Crystal, Case, Method, Remark, Isotropic ⁹¹Zr HFCC [MHz]
monoclinic ZrO2, "Cl(O)-Ga(Zr) associate, charge -1, spin 1/2, on the O site with 3 Zr at a mean 2.09 Å, about C1 symmetry, nucleus: Zr with 7 O at 2.05 to 2.30 Å, 5.64 Å from the atom with the most spin", r²SCAN on HSE06 geometries, "hardly checked against measurements for such a metal; this charge is never the stable one; much of the isotropic part may be the PAW potential's error; the isotropic part is numerically unsure by about 3 MHz; the orbital term is left out, and may be large; the isotropic part lacks core polarization; in a test radical the isotropic part was over 25% off the all-electron value", -5.38